{"compound": "SrIrCoO6", "space_group": "P312, #149", "method": "DFT-PBEsol", "incompressibility [GPa]": 105}
{"compound": "Hg2Mo2NiIr3", "space_group": "I4mm, #107", "method": "PET-OMat-S (machine-learned potential)", "incompressibility [GPa]": 190}
{"compound": "Ga5AlAs4Sb2", "space_group": "Pmm2, #25", "method": "DFT-PBEsol", "incompressibility [GPa]": 63}
{"compound": "Zr2TiMoZn2", "space_group": "Cmmm, #65", "method": "SevenNet-0 (machine-learned potential)", "incompressibility [GPa]": 119}
{"compound": "Ca3PCl3 perovskite", "method": "vdW-DF2", "incompressibility [GPa]": 40}
{"compound": "HfZrGa2", "space_group": "I4_1md, #109", "method": "DFT-PBEsol", "incompressibility [GPa]": 129}
{"compound": "Y6AsN2S2", "space_group": "C2/m, #12", "method": "DFT-PBEsol", "incompressibility [GPa]": 101}
{"compound": "K2SBrCl5", "space_group": "I4mm", "method": "PET-MAD-S 1.6+D3(BJ) (machine-learned potential)", "incompressibility [GPa]": 20}
{"compound": "BaFeRhP2", "space_group": "I-4m2, #119", "method": "DFT-PBEsol", "incompressibility [GPa]": 100}
{"compound": "Y3Au4Ga2", "space_group": "C2/m, #12", "method": "MACE-MPA-0 (machine-learned potential)", "incompressibility [GPa]": 85}
{"compound": "Ca2Pd6Sb3", "space_group": "P-62m, #189", "method": "DFT-PBEsol", "incompressibility [GPa]": 90}
{"compound": "Rh2Co3Ru", "space_group": "P-1", "method": "SevenNet-l3i5 (machine-learned potential)", "remark": "doubtful: it relaxed to a cell whose proportions differ from the given one's by over 8%", "incompressibility [GPa]": 251}
{"compound": "CoPdNi2", "space_group": "I-4m2, #119", "method": "EAM (force field)", "incompressibility [GPa]": 160}
{"compound": "BaSr3Se3Te", "space_group": "Pmmm", "method": "MACE-MPA-0 (machine-learned potential)", "incompressibility [GPa]": 37}
{"compound": "RuCd6", "space_group": "Fm-3m, #225", "method": "DFT-PBEsol", "incompressibility [GPa]": 90}
{"compound": "In6Al2PtO8", "space_group": "Fm-3m", "method": "SevenNet-l3i5 (machine-learned potential)", "incompressibility [GPa]": 127}
{"compound": "Sr4Ag3AuBi4", "space_group": "P-43m", "method": "DFT (r2SCAN)", "incompressibility [GPa]": 44}
{"compound": "TiRu5Si4", "space_group": "P4/mmm, #123", "method": "MACE-MPA-0 (machine-learned potential)", "incompressibility [GPa]": 284}
{"compound": "InGa2P2As", "space_group": "Imm2, #44", "method": "DFT-PBEsol", "incompressibility [GPa]": 73}
{"compound": "Ru3Pt5", "space_group": "P4/mmm, #123", "method": "PET-OMat-S (machine-learned potential)", "incompressibility [GPa]": 253}
{"compound": "Cd4S2SeTe", "space_group": "Amm2, #38", "method": "PET-OMat-S (machine-learned potential)", "incompressibility [GPa]": 44}
{"compound": "Na3Ag2AuC6", "space_group": "C2/m, #12", "method": "DFT (r2SCAN)", "incompressibility [GPa]": 45}
{"compound": "SrZn2F6", "space_group": "P-31m, #162", "method": "SevenNet-0 (machine-learned potential)", "incompressibility [GPa]": 71}
{"compound": "CuPtSb", "space_group": "Cmce, #64", "method": "MACE-MPA-0 (machine-learned potential)", "incompressibility [GPa]": 105}